{"formula": "non-crystalline Ga₂O₃", "case": "Ga atom (neighbours O at 1.86, 1.86, 1.88 and 1.92 Å; nearest metal Ga at 2.81 Å; 2.28 Å from the defect) at an O vacancy (charge +1; the missing O was bonded to 3 Ga; nearest metals Ga at 1.9 Å, Ga at 2.3 Å, Ga at 2.9 Å, Ga at 3.2 Å and Ga at 3.5 Å)", "xc": "HSE06 on r²SCAN geometries", "remark": "not checked against measurements; a learned potential made the glass; this method's Ga and In couplings were 30 to 70% too small in two measured radicals; the isotropic part lacks core polarization; this form is never the stable one in HSE06", "isotropic ⁶⁹Ga hyperfine coupling [MHz]": 18.0, "principal ⁶⁹Ga hyperfine value (smallest in size) [MHz]": 13.8, "principal ⁶⁹Ga hyperfine value (middle in size) [MHz]": 15.3, "principal ⁶⁹Ga hyperfine value (largest in size) [MHz]": 24.8}